The (10-10) facet of hexagonal intermetallic TaNiGa in P-62m (16.3 Å thick film) was studied in HISS, where its work function φ equals 4.39 eV.
Within DFT (r2SCAN), Co on the Al site (Co_Al) (site 1 of 3) in monoclinic Cu3GaAl2Se6 (copper gallium aluminum selenide) in C2 (1 in every 8 substituted) is found to have a substitution energy E_sub of 1.83 eV.
Within hybrid DFT (HSE06), the (11-20) facet of rhombohedral CsRb4I5 (cesium rubidium iodide) in R-3m (10.4 Å thick film) is found to have an ionization energy of 5.92 eV.
Sn on the Al site (Sn_Al) in A15 V3Al (1 in every 8 substituted) was studied in DFT (r2SCAN), where its substitution energy E_sub equals 0.18 eV.
Within r2SCAN+rVV10, a sheet of orthorhombic ScTeI in Pmmn (3-layer-thick film) is found to have an ionization energy of 5.45 eV.
HfZrN in P3m1 was studied in hybrid DFT (HSE06) (remark: doubtful: it includes the strain energy of another functional's geometry), where its ΔEf equals -1.30 eV/atom.
trigonal intermetallic IrRhCoCu in P3m1 was studied in hybrid DFT (HSE06), where its computed band gap equals 0.00 eV.
CuSnSb2 in I-42d was studied in hybrid DFT (HSE06) (remark: doubtful: it includes the strain energy of another functional's geometry), where its ΔEf equals 0.07 eV/atom.
Bi substituting for Sn (site 3 of 6) in SiSn in Pm (1 in 12) was studied in hybrid DFT (HSE06), where its computed HOMO-LUMO energy gap ΔEHL equals 0.000 eV.
Al on the B site (Al_B) in rhombohedral Ga4BAs5 in R3m (1 in every 4 substituted) was studied in HISS, where its computed largest Eg near the Fermi energy equals 1.113 eV and its computed HOMO-LUMO energy gap ΔEHL equals 1.113 eV.
Within DFT (r2SCAN), a neutral Ag vacancy (V_Ag) (site 2 of 2) in monoclinic CsRbAg2HfSe4 in P2 (simulation box of 36 atoms) is found to have an average outward relaxation of the first-neighbor shell around the defect of 0.029 Å and a maximum host-atom displacement of 0.118 Å.
A neutral S vacancy (V_S) (site 2 of 3) in monoclinic TiPtS3Se in Cm (36-atom supercell, referenced to the pure elements) was studied in PET-OMat-S (machine-learned potential) (remark: doubtful: it includes the strain energy of another functional's geometry), where its formation enthalpy equals 1.42 eV.
Within WC, Si on the Ni site (Si_Ni) (site 2 of 2) in rhombohedral CaNi4O8 (calcium nickel oxide) in R-3m (1 in every 8 substituted) (remark: doubtful: it includes the strain energy of another functional's geometry) is found to have a substitution energy E_sub of -5.57 eV.
A neutral Sb vacancy (V_Sb) in monoclinic B3PAsSb in Cm (simulation box of 36 atoms) was studied in r2SCAN+D3(BJ), where its computed HOMO-LUMO energy gap ΔEHL equals 0.071 eV.
Within EV93, orthorhombic Zn3TeSe2 in I212121 is found to have an average electron effective mass of 0.10 m_0.
The (001) facet of monoclinic CsC2N5 in C2/c (9.0 Å thick film) was studied in HSE12, where its electron affinity χ equals 1.37 eV.
Within TASK, the (010) facet of monoclinic BaScAuSe3 (barium scandium gold selenide) in P21/m (10.2 Å thick film) is found to have an electron affinity χ of 3.25 eV.
monoclinic intermetallic La3Rh7Au2 in C2/m was studied in DFT (r2SCAN), where its lattice parameter a equals 9.359 Å, its b equals 5.403 Å and its unit-cell parameter c equals 9.403 Å.
The (110) facet of tetragonal intermetallic ZrTiCoPd in P4mm (4.2 Å thick film) was studied in DFT (r2SCAN), where its work function φ equals 3.79 eV.
tetragonal OsAl2B2 (osmium aluminum boride) in P4/mbm was studied in hybrid DFT (HSE06) (remark: doubtful: it includes the strain energy of another functional's geometry), where its ΔEf equals -0.31 eV/atom.
Within DFT (LDA), the (101) facet of tetragonal intermetallic Mg5Pt3 in I4/mcm (9.4 Å thick film) (remark: doubtful) is found to have a density of states within about 0.2 eV of the Fermi energy of 0.391 states/eV per atom.
monoclinic intermetallic ScAg8Zn4 in C2/m was studied in r2SCAN+rVV10+SOC, where its density of states within about 0.4 eV of the Fermi energy equals 0.415 states/eV per atom.
A sheet of monoclinic NiC4N2H8O4 in C2/m (1-layer slab) was studied in r2SCAN+rVV10, where its energy of cleavage equals 0.52 J/m².
Within SOGGA, a neutral O interstitial in La2AgCu3As4 in P-4m2 (30-atom cell) is found to have a density of states within about 0.4 eV of the Fermi energy of 0.229 states/eV per atom.
Within SCAN, the (100) facet of orthorhombic SrMgGe (strontium magnesium germanide) in Pnma (7.8 Å thick film) is found to have an ionization energy of 3.43 eV.
monoclinic La6Co2N (lanthanum cobalt nitride) in C2/m was studied in DFT (r2SCAN), where its average volume per atom equals 29.8 Å³ per atom.
Within PBEsol+U, Cu on the Mg site (Cu_Mg) in tetragonal Mg2Cd3S4Te in I-4m2 (doped with 25% copper) is found to have a total magnetic moment per cell of 0.919 Bohr magnetons and a max. atomic spin moment ms of 0.265 Bohr magnetons.
Within DFT (r2SCAN), the (100) surface of Co4Ni8Cu in C2/m (3.9 Å film) is found to have a density of states within about 0.2 eV of the Fermi energy of 0.824 states/eV per atom, a spin polarisation in the vicinity of the Fermi level of -70.79 % and a max. atomic spin moment ms of 2.136 Bohr magnetons.
The (110) surface of MnCo4Al5 in P4/mmm (4.0 Å film) was studied in DFT (PBEsol), where its computed band gap equals 0.00 eV.
A sheet of HfSeHBr in R3m (2 layers) was studied in r2SCAN+D3(BJ), where its height difference Δz between the highest and lowest atoms equals 10.54 Å and its average layer-to-layer distance equals 6.898 Å.
The (100) facet of anti-Ruddlesden-Popper Na4OI2 (4.6 Å thick film) was studied in MACE-MPA-0 (machine-learned potential), where its γ_surf equals 0.23 J/m².
rhombohedral intermetallic Sc4Ru2ZnGa in R-3m was studied in SG4, where its density of states within about 0.4 eV of the Fermi energy equals 0.570 states/eV per atom.